## La3SnO3 in C2/m, monoclinic, Bi on the Sn site, 1/4 substitution
GAM results
remark: doubtful: the average over energy may be far from the value at the Fermi level itself, and can even change the other way
density of states N(E) averaged over approximately EF ± 0.4 eV: 0.257 states/eV per atom

## Pt5Ni7 in C2/m, monoclinic, Cu on the Ni site (site 2 of 3), 1/21 substitution
DFT-r2SCAN results
density of states N(E) averaged over approximately EF ± 0.4 eV: 0.955 states/eV per atom
degree of spin polarisation around EF: -59.39 %
total magnetic moment per cell: 21.81 μB
largest single-site spin moment (m_max): 1.005 μB

## Tl2WCl4Br2 in C2/m, monoclinic, neutral missing Br atom, 36 atoms per supercell
r2SCAN+SOC results
density of states N(E) averaged over approximately EF ± 0.4 eV: 0.709 states/eV per atom

## Ru3CoRh2Al6 in Cmmm, orthorhombic, Ir on the Co site, 1/4 substitution
DFT-PBEsol results
remark: doubtful: it relaxed to a cell whose proportions differ from the given one's by over 8%
density of states N(E) averaged over approximately EF ± 0.4 eV: 0.487 states/eV per atom

## SrRuIrSi2 in I-4m2, tetragonal, Ag on the Ru site, 1/5 substitution
OFR2 results
density of states N(E) averaged over approximately EF ± 0.4 eV: 0.373 states/eV per atom

## NiCu7 in P2/m, monoclinic, neutral missing Cu atom (site 4 of 5), 32 atoms per supercell
DFT-r2SCAN results
density of states N(E) averaged over approximately EF ± 0.4 eV: 0.448 states/eV per atom

## Ni7Ag2 in P-31m, trigonal, neutral Ni on the Ag site, 27 atoms per supercell
HSEsol results
density of states N(E) averaged over approximately EF ± 0.4 eV: 0.290 states/eV per atom
degree of spin polarisation around EF: -43.23 %
total magnetic moment per cell: 19.42 μB
largest single-site spin moment (m_max): 1.044 μB

## CaLaPt4 in F-43m, cubic, neutral Ca on the La site, 24 atoms per supercell
DFT-HSE06 results
density of states N(E) averaged over approximately EF ± 0.4 eV: 0.529 states/eV per atom